Simulation summary

When the interstitial-interstitial N–O complex in Cu (copper) in Fm-3m (108-site cell, pair separation 2.67 Å, 2 common host neighbours, N with 6 and O with 6 Cu neighbours) is calculated with PBEsol on rescaled r²SCAN geometries (remark: not checked against measurements), the binding energy (positive if they attract) is 0.018 eV.
We ran rev-vdW-DF2 on r²SCAN+rVV10 geometries on one Mn atom adsorbed on 6% biaxially tensile-strained free-standing monolayer h-BN with a single B vacancy (remark: the same calculation in r2SCAN+rVV10 missed its lab check) and found that its binding energy (at its deepest site, against the free atom, positive if bound) is 8.81 eV and its energy relative to the free atom (at the transition state for passing through) is -8.79 eV.